First-principles data

Q: What does PBE+D3(BJ) give for tetragonal ZnCdAl (P4mm) (uniaxially strained by -1% along [110])?
A: The density of states within about 0.2 eV of the Fermi level is 0.280 states/eV per atom, the mean Fermi velocity is 10.38 10⁵ m/s, the energy relative to the unstrained cell is 0.666 meV/atom and the uniaxial stress, positive in tension is -0.979 GPa.

Task: estimate the GFN1-xTB (tight binding) result for orthorhombic ordered W0.25Mo0.75S2 (Pmm2) (+0.75% (010) biaxial strain) (remark: doubtful: it relaxed to a cell whose proportions differ from the given one's by over 8%).
Answer: volume 17.8 Å³/atom

Q: What does optB86b-vdW give for trigonal Pb3HfTi2O9 (P-3m1) (-3% (10-10) biaxial strain)?
A: The calculated smallest direct gap is 2.051 eV.

Q: What does RPBE+D3 give for Ga4As3Sb (Cm) (remark: doubtful: it includes the strain energy of another functional's geometry)?
A: The formation energy is -0.28 eV/atom.

Q: What does mBJ give for monoclinic Mg4ZnCdO6 (Pm) (+0.5% (001) biaxial strain)?
A: The calculated smallest direct gap is 4.287 eV.

Task: estimate the PBEsol+D3 result for trigonal CaCdZnS3 (P3m1).
Answer: volume 24.1 Å³/atom

Q: What does RPBE give for hexagonal AlN (P6_3/mmc) (P63/mmc symmetry prior to optimization)?
A: The formation energy is -0.69 eV/atom.
In the lab, AlN (P63mc) shows a formation enthalpy of -318 kJ/mol (298.15 K).

Task: estimate the PBE+D3(BJ) result for tetragonal CuSbF2Br2 (P4mm).
Answer: volume 19.7 Å³/atom

Task: estimate the PBEsol result for monoclinic Pt2CoNi2Al5 (C2/m).
Answer: shortest distance from Al to its first shell of neighbours 2.446 Å and longest distance from Al to its first shell of neighbours 3.112 Å

Task: estimate the MACE-MPA-0 (machine-learned potential) result for trigonal CV2 (P-3m1) (+2.25% (0001) biaxial strain, out-of-plane dimension fixed).
Answer: energy relative to the unstrained cell 17.63 meV/atom and mean in-plane stress, positive in tension 10.90 GPa

Task: estimate the PBEsol result for tetragonal K3ZnH5 (I4/mcm) (+1.5% (001) biaxial strain, out-of-plane dimension fixed).
Answer: energy relative to the unstrained cell -0.082 meV/atom and mean in-plane stress, positive in tension 0.574 GPa

Task: estimate the SevenNet-l3i5 (machine-learned potential) result for rhombohedral InGaAl2O6 (R3) (uniaxially strained by +2.4% along [0001]).
Answer: energy relative to the unstrained cell 4.739 meV/atom and uniaxial stress, positive in tension 6.367 GPa

Q: What does AM05 give for tetragonal TiWRu2 (P4/mmm) (remark: doubtful: it includes the strain energy of another functional's geometry)?
A: The formation energy is -0.26 eV/atom.

Task: estimate the PBE result for PbSi2C3 (Imm2) (+2.4% uniaxial strain along [010], other dimensions held).
Answer: mean distance to the nearest neighbour 1.972 Å, shortest distance from C to its first shell of neighbours 1.910 Å and longest distance from C to its first shell of neighbours 1.951 Å

Q: What does PBE give for trigonal ordered Hg0.5Cd0.5Se (P3m1) (remark: without LO-TO splitting)?
A: The highest zone-center phonon is 176 cm-1.

Task: estimate the PBE result for InBN2 (P3m1).
Answer: hole mass (harmonic mean over directions) 0.386 m_e

Task: estimate the rVV10 result for monoclinic TiMoSe4 (P2/m).
Answer: formation energy -0.71 eV/atom

Task: estimate the PBE result for a 2D sheet of H2ZnO2 (+1% equibiaxial in-plane strain).
Answer: electron affinity 1.58 eV

Q: What does PBEsol give for tetragonal WSi2 (-1.5% (001) biaxial strain, out-of-plane dimension fixed)?
A: The density of states within about 0.2 eV of the Fermi level is 0.086 states/eV per atom, the energy relative to the unstrained cell is 11.03 meV/atom and the mean in-plane stress, positive in tension is -9.122 GPa.

Task: estimate the PBE result for rhombohedral Mg3Zn4O7 (R3m) (R3m site ordering, fraction of unlike pairs = 29%).
Answer: electron effective mass 0.24 m_e

Task: estimate the PBE+D3(BJ) result for trigonal ordered ZnS0.5Se0.5 (P3m1).
Answer: volume 21.5 Å³/atom

Q: What does PBE give for monoclinic HfNb5 (P2/m)?
A: The volume is 18.8 Å³/atom.

Q: What does PET-OMAD-S (machine-learned potential) give for tetragonal BaBiO2Br (I4mm) (uniaxially strained by -2% along [110])?
A: The energy relative to the unstrained cell is 2.763 meV/atom and the uniaxial stress, positive in tension is -2.059 GPa.

Task: estimate the PBEsol+U result for orthorhombic AuCu2Cl3 (Cmc2_1).
Answer: electron effective mass 0.35 m_e

Task: estimate the PET-OMat-S (machine-learned potential) result for V2S5 (I4/mmm).
Answer: energy relative to the Cmmm structure 72.79 meV/atom

Task: estimate the PBE+D3(BJ) result for tetragonal SnMgO2 (P4/nmm).
Answer: volume 14.4 Å³/atom

Task: estimate the optB88-vdW result for a 2D sheet of SbVC2 (+2.4% equibiaxial in-plane strain) (remark: doubtful).
Answer: ionization potential 5.77 eV

Q: What does rev-vdW-DF2 give for hexagonal B3N2P (P-6m2)?
A: The density of states within about 0.4 eV of the Fermi level is 0.189 states/eV per atom.

Q: What does PBEsol give for orthorhombic HfSn3O8 (Pmmm) (+3% (010) biaxial strain)?
A: The longest distance from Sn to its first shell of neighbours is 2.145 Å and the strain normal to the (010) plane is -1.202 %.

Q: What does PBE give for tetragonal Ba2TaSnO6 (P4/mmm)?
A: The density of states within about 0.4 eV of the Fermi level is 0.154 states/eV per atom.

Task: estimate the LDA result for 2H-SiC (P6_3mc) (initialized in the wurtzite phase) (remark: doubtful: it includes the strain energy of another functional's geometry).
Answer: formation energy -0.29 eV/atom
Experimentally, SiC (cubic, beta, F-43m) has a formation enthalpy of -65.3 kJ/mol (298.15 K).

Q: What does PBEsol give for tetragonal La2FeAlO6 (P4/mmm)?
A: The density of states within about 0.2 eV of the Fermi level is 0.252 states/eV per atom, the spin polarisation near the Fermi level is -57.75 % and the largest spin moment on one atom is 2.067 μB.